Calculated properties

Crystal, Space group, Case, Method, Remark, Result
K2LiGaAs2, Cmce, "(110) surface, 4.8 Å film", GAM, -, EA 2.2 eV
monoclinic Li2MnF5, "C2/c, monoclinic", "neutral native Li interstitial, 32-atom cell", HSE06, -, calculated width of the largest electronic gap close to EF 2.562 eV; calculated E_LUMO − E_HOMO 2.562 eV; total magnetic moment per cell 1 μB; highest spin magnetic moment among all atomic sites 4.355 μB
orthorhombic YCuMnTe3, "Cmcm, orthorhombic", "Fe-on-Mn substitution, 1 in 6", SevenNet-l3i5 (machine-learned potential), doubtful: it includes the strain energy of another functional's geometry, substitutional energy 0.7 eV
FeSO4, Pmn21, "(100) surface, 8.9 Å film", SevenNet-l3i5 (machine-learned potential), not the ground state, surface energy σ 0.3 J/m²